Task: estimate the r²SCAN+rVV10 result for monoclinic C5H5ClN2 (No. 14).
Answer: electron effective mass 7.60 m_e

Task: estimate the r²SCAN+U+rVV10 result for monoclinic CsSrMnBr5 (No. 15).
Answer: electron effective mass 0.39 m_e

Q: What does r²SCAN+rVV10 give for monoclinic MnSb2S4 (No. 12)?
A: The electron effective mass is 0.40 m_e.

Task: estimate the r²SCAN+rVV10 result for monoclinic K3NaAg2Sb2 (No. 6).
Answer: electron effective mass 0.36 m_e

Q: What does r²SCAN give for tetragonal CuSnSeF (No. 129)?
A: The electron effective mass is 0.30 m_e.

Task: estimate the r²SCAN+rVV10 result for monoclinic GeSb4S7 (No. 11).
Answer: electron effective mass 0.42 m_e

Task: estimate the r²SCAN result for trigonal BaAgScF6 (No. 163).
Answer: electron effective mass 0.66 m_e

Task: estimate the r²SCAN result for monoclinic CaEu2(BO3)2 (No. 12).
Answer: electron effective mass 0.75 m_e

Q: What does r²SCAN+rVV10 give for monoclinic Rb2SiTe3 (No. 12)?
A: The electron effective mass is 0.81 m_e.

Q: What does r²SCAN+U+rVV10 give for monoclinic Cs2WCl4F2 (No. 12)?
A: The electron effective mass is 29.00 m_e.

Q: What does r²SCAN+rVV10 give for tetragonal BaGa2Te4 (No. 125)?
A: The electron effective mass is 0.25 m_e.

Task: estimate the r²SCAN+rVV10 result for orthorhombic C10H10AuCl5N2 (No. 72).
Answer: electron effective mass 2.00 m_e

Task: estimate the r²SCAN result for triclinic LuSc3(BO3)4 (No. 2).
Answer: electron effective mass 1.90 m_e

Q: What does r²SCAN give for orthorhombic Nb3Cl7 (No. 64)?
A: The electron effective mass is 17.00 m_e.

Task: estimate the r²SCAN+rVV10 result for trigonal Cs3Eu2Cl9 (No. 164).
Answer: electron effective mass 5.60 m_e

Q: What does r²SCAN+rVV10 give for C5H12ClN (P21/c)?
A: The electron effective mass is 7.00 m_e.

Q: What does r²SCAN give for MgCdS2 (P3m1)?
A: The electron effective mass is 0.21 m_e.

Task: estimate the r²SCAN+U result for Rb2LaCeO4 (P2/m).
Answer: electron effective mass 0.72 m_e

Q: What does r²SCAN give for monoclinic CuZn(SO4)2 (No. 14)?
A: The electron effective mass is 10.00 m_e.

Q: What does r²SCAN+U give for monoclinic Tl2NiSnO6 (No. 5)?
A: The electron effective mass is 0.20 m_e.

Q: What does r²SCAN give for Ag2SeO3 (P21/c)?
A: The electron effective mass is 0.95 m_e.

Q: What does r²SCAN+rVV10 give for monoclinic C2F4 (No. 14)?
A: The electron effective mass is 1.60 m_e.

Q: What does r²SCAN+U+rVV10 give for hexagonal FrCoCl3 (No. 194)?
A: The electron effective mass is 34.00 m_e.

Task: estimate the r²SCAN+rVV10 result for hexagonal LaMg3Bi3 (No. 176).
Answer: electron effective mass 0.67 m_e